{"compound": "ZrTiTe3", "space_group": "P21/m", "system": "(010) surface, 5.7 Å film", "method": "GGA-PBEsol", "WF [eV]": 4.68}
{"compound": "zirconium tantalum nitride (ZrTa2N)", "space_group": "P4/nmm", "system": "(100) face, 9.9 Å thick film", "method": "BEEF-vdW", "WF [eV]": 3.78}
{"compound": "WMo3Se4Te4", "space_group": "Pmm2", "system": "Fe substituting for Mo (site 3 of 3), 1 in 6", "method": "HSE", "remark": "doubtful: it includes the strain energy of another functional's geometry", "energy of substitution [eV]": 2.95}
{"compound": "CdI2-type hafnium ditelluride", "method": "HSEsol", "N(E) within ~0.4 eV of E_F [states/eV per atom]": 0.135}
{"compound": "LaBaNO(11-20) slab", "space_group": "R3m", "system": "5.7 Å thick film", "method": "TM", "ionization potential [eV]": 2.21}
{"compound": "Au-Cu-In compound Au4Cu4In", "space_group": "I4/m", "system": "(100) face, 8.0 Å thick film", "method": "HSE", "remark": "doubtful", "N(E) within ~0.2 eV of E_F [states/eV per atom]": 0.242}
{"compound": "Au-Ag-In compound AuAg2In", "space_group": "I-4m2", "method": "GGA-PBEsol", "remark": "without LO-TO splitting", "highest-frequency Γ mode without LO–TO splitting [cm^-1]": 154}
{"compound": "Mn5Si3-type Y5Si3", "system": "W_Si defect, on 1 of 12 sublattice sites", "method": "HSE", "N(E) within ~0.4 eV of E_F [states/eV per atom]": 0.455}
{"compound": "gadolinium niobate(010) slab", "space_group": "P2/c", "system": "10.9 Å thick film", "method": "r²SCAN", "surface formation energy [J/m^2]": 1.38}
{"compound": "Hf-Sn compound Hf5Sn3", "space_group": "P63/mcm", "system": "Nb_Hf defect (8-fold site), on 1 of 20 sublattice sites", "method": "optB88-vdW", "remark": "doubtful: it includes the strain energy of another functional's geometry", "energy of substitution [eV]": 0.18}
{"compound": "CdHg2S3", "space_group": "Imm2", "system": "(100) surface, 4.1 Å film", "method": "WC", "electron affinity (EA) [eV]": 3.91}
{"compound": "LiNbO2", "space_group": "P63/mmc", "system": "Ni substituting for Nb, 1 in 8", "method": "HSE", "calculated maximum bandgap in the neighbourhood of the Fermi energy [eV]": 0.868, "calculated electronic gap between occupied and empty levels [eV]": 0.868, "net μ_spin per cell [μB]": 3, "maximum site-projected spin moment [μB]": 1.228}
{"compound": "Nb-Rh compound NbRh", "space_group": "Pmma", "system": "Ti_Nb defect (site 2 of 2), on 1 of 12 sublattice sites", "method": "PET-MAD-S 1.6 (machine-learned potential)", "energy of substitution [eV]": -0.64}
{"compound": "Ag-Cu-Zn compound Ag4CuZn5", "space_group": "P4/mmm", "system": "(101) face, 11.5 Å thick film", "method": "GGA-PBEsol", "N(E) within ~0.2 eV of E_F [states/eV per atom]": 0.259}
{"compound": "ordered InP0.5Sb0.5(110) slab", "space_group": "I-42d", "system": "8.8 Å thick film", "method": "HISS", "electron affinity (EA) [eV]": 3.65}
{"compound": "zirconium platinum silicide (ZrPt2Si2)", "space_group": "P4/nmm", "system": "(100) face, 5.8 Å thick film", "method": "optPBE-vdW", "WF [eV]": 4.82}